- Si-O acid hydrolysis of Si(NH2)2(OH)-OSiH3 (SiON cluster model) by H3O⁺(aq), associative pathway, 3 additional explicit waters, etchant concentration 1 mol/L: r2SCAN-D4/SMD//B3LYP-D4 (remark: this method missed its lab check; in ωB97M-V/SMD it lies below a neighboring minimum, so is no barrier from that side) Gibbs energy of the second transition state relative to the separated reactants (H transfer, 25 °C) -18.4 kJ/mol
- NiSi (Pnma), Si-site W (WSi): RPBE on r2SCAN geometries (remark: not checked against measurements) solution energy (against bulk W and bulk Si) 3.05 eV
- Al3Sc (Pm-3m), 1/2[1-10](111) slip, glide-plane interlayer distance 2.34 Å, biaxially stretched by 2% parallel to the slip plane: r²SCAN (remark: not checked against measurements) unstable stacking fault energy (also relaxed sideways) 718 mJ/m², fraction of the slip at the energy's maximum (also relaxed sideways) 0.76
- isolated neutral Si–Pt diatomic system, most stable electronic state found, E = 0 for the dissociated atoms: scalar-relativistic Hartree-Fock (remark: not checked against measurements; lacks spin-orbit coupling, which matters here) interaction energy (1.5 Å apart) 9.230 eV, interaction energy (1.6 Å apart) 4.422 eV, interaction energy (1.8 Å apart) -0.308 eV, interaction energy (2 Å apart) -1.639 eV
- Ta2N (P-31m), Ta-site Mn (MnTa): optB86b-vdW on r2SCAN geometries (remark: not checked against measurements) solution energy (against bulk Mn and bulk Ta) 1.61 eV
- an isolated pair of neutral Ca and Ir atoms, lowest electronic state found, head-on collision, by centre-of-mass energy: scalar-relativistic MP2 (remark: not checked against measurements) distance of closest approach (at 300 eV) 0.847 Å
- OH adsorbed on hydroxylated α-Al2O3(0001), with 15.3 bridging OH per nm², molecularly adsorbed at 0.73 per nm²: r2SCAN+rVV10 (remark: at best metastable, as a reacted form is lower in r2SCAN+rVV10) deformation energy of the surface 0.08 eV, deformation energy of the adsorbate 0.03 eV, interaction energy of the deformed adsorbate and surface -0.72 eV, nonlocal dispersion term of the adsorption energy -0.09 eV, zero-point energy change on adsorption 0.07 eV, highest harmonic wavenumber of the adsorbate 3024 cm-1
- Ru(EtCp)2 adsorbed on TiN(111), with a full layer of O in the places of the next N, molecularly adsorbed at 0.68 per nm²: rev-vdW-DF2 (remark: an idealized termination; a bond of the surface opens) shortest bond from adsorbate Ru to surface Ti 2.79 Å